First-principles data

Within PBE, AuFeOTe in Cmme (biaxially strained by -1.5% in the (001) plane) (remark: doubtful: the average over energy may be far from the value at the Fermi level itself, and can even change the other way) is found to have a density of states within about 0.4 eV of the Fermi level of 0.723 states/eV per atom.

ordered Hf0.25Zr0.5Ti0.25N in Pmm2 (Pmm2-ordered, unlike-pair fraction 62%) was studied in r2SCAN, where its density of states within about 0.4 eV of the Fermi level equals 0.288 states/eV per atom.

Within PBEsol, NbZrSi2O8 in Amm2 (at 1.5 GPa) (remark: doubtful) is found to have a density of states within about 0.4 eV of the Fermi level of 0.319 states/eV per atom.

intermetallic Nb3Ru2Al7 in Fmmm (biaxially strained by -1% in the (100) plane) was studied in PBEsol, where its density of states within about 0.4 eV of the Fermi level equals 0.690 states/eV per atom, its energy relative to the unstrained cell equals 3.149 meV/atom and its mean in-plane stress, positive in tension equals -3.094 GPa.

ZnFe2Se4 (zinc iron selenide) in Fd-3m was studied in r2SCAN (remark: not the ground state), where its density of states within about 0.4 eV of the Fermi level equals 0.594 states/eV per atom, its spin polarisation near the Fermi level equals 4.91 % and its largest spin moment on one atom equals 2.440 μB.

Within PBEsol, Ge3Si3C in Cm is found to have a density of states within about 0.4 eV of the Fermi level of 0.076 states/eV per atom.

Pt3Ir5Si8 (platinum iridium silicide) in Cm was studied in PBE, where its density of states within about 0.4 eV of the Fermi level equals 0.181 states/eV per atom.

Within r2SCAN, Ta5TiC6 (tantalum titanium carbide) in C2/m ((001) biaxial strain, ε_∥ = +3%, ε_⊥ = 0) is found to have a density of states within about 0.4 eV of the Fermi level of 0.325 states/eV per atom, an energy relative to the unstrained cell of 44.65 meV/atom and a mean in-plane stress, positive in tension of 20.49 GPa.

Within r2SCAN, HfTi2TaSi8 in Pm is found to have a density of states within about 0.4 eV of the Fermi level of 0.346 states/eV per atom.

Co3NiSi8 (cobalt nickel silicide) in Pm-3m (at 4 GPa) was studied in AM05, where its density of states within about 0.4 eV of the Fermi level equals 0.284 states/eV per atom.

Within r2SCAN, intermetallic Fe3Co4Ni5 in Pmmm is found to have a density of states within about 0.4 eV of the Fermi level of 0.662 states/eV per atom, a spin polarisation near the Fermi level of -58.94 % and a largest spin moment on one atom of 3.025 μB.

FeCoB (iron cobalt boride) in Pbcm (+1.5% uniaxial strain parallel to [001]) was studied in PBE, where its density of states within about 0.4 eV of the Fermi level equals 0.847 states/eV per atom, its spin polarisation near the Fermi level equals -38.88 %, its largest spin moment on one atom equals 2.051 μB, its energy relative to the unstrained cell equals 1.391 meV/atom and its uniaxial stress, positive in tension equals 3.666 GPa.

Within r2SCAN, Pt3NiGe2Si2 in Pm (-1.2% uniaxial strain along [001]) is found to have a density of states within about 0.4 eV of the Fermi level of 0.271 states/eV per atom, an energy relative to the unstrained cell of 1.011 meV/atom and a uniaxial stress, positive in tension of -1.873 GPa.

Hf5NbCN5 in P3m1 (at 16 GPa) was studied in PBE, where its density of states within about 0.4 eV of the Fermi level equals 0.285 states/eV per atom.

Within AM05, MgCu2O3 in Cmc21 is found to have a density of states within about 0.4 eV of the Fermi level of 0.902 states/eV per atom and a largest spin moment on one atom of 0.000 μB. In the lab, MgCu2O3 (Pmmn) shows an ordered moment of 0.32 μB (for Cu, very low temperature).

Within r2SCAN, ordered PtNi3Ge0.5Si1.5 in Pm (remark: doubtful: the average over energy may be far from the value at the Fermi level itself, and can even change the other way) is found to have a density of states within about 0.4 eV of the Fermi level of 0.357 states/eV per atom.

TaWMo2S8 (tantalum tungsten molybdenum sulfide) in Pmm2 (+1.6% uniaxial strain parallel to [001]) was studied in PBE+D3(BJ), where its density of states within about 0.4 eV of the Fermi level equals 0.226 states/eV per atom, its energy relative to the unstrained cell equals 2.842 meV/atom and its uniaxial stress, positive in tension equals 3.325 GPa.

Within PBEsol, SnPbSi2P2As2 in Cm (on the lattice of SnPbGe2P2As2) is found to have a density of states within about 0.4 eV of the Fermi level of 0.313 states/eV per atom.

intermetallic CoAgCu in P3m1 (biaxially strained by -4.5% in the (0001) plane) was studied in r2SCAN, where its density of states within about 0.4 eV of the Fermi level equals 0.486 states/eV per atom and its largest spin moment on one atom equals 1.878 μB.

NbWV2O8 (niobium tungsten vanadium oxide) in Cmm2 (biaxially strained by -2.4% in the (100) plane) was studied in PBEsol, where its density of states within about 0.4 eV of the Fermi level equals 0.441 states/eV per atom, its spin polarisation near the Fermi level equals 3.13 %, its largest spin moment on one atom equals 1.072 μB, its energy relative to the unstrained cell equals 23.04 meV/atom and its mean in-plane stress, positive in tension equals -14.80 GPa.

Within PBE, HfZrTiN3 (hafnium zirconium titanium nitride) in P-6m2 (biaxially strained by +1% in the (0001) plane) is found to have a density of states within about 0.4 eV of the Fermi level of 0.297 states/eV per atom, an energy relative to the unstrained cell of 3.949 meV/atom and a mean in-plane stress, positive in tension of 5.815 GPa.

Within PBE, NbTiN2 (niobium titanium nitride) in C2 (at the lattice parameters of HfTiN2) is found to have a density of states within about 0.4 eV of the Fermi level of 0.468 states/eV per atom.

NaW2O4 in Fd-3m (at 3 GPa) was studied in PBE, where its density of states within about 0.4 eV of the Fermi level equals 0.654 states/eV per atom.

Within optB88-vdW, W2Ti2S3Se5 in Pm is found to have a density of states within about 0.4 eV of the Fermi level of 0.570 states/eV per atom.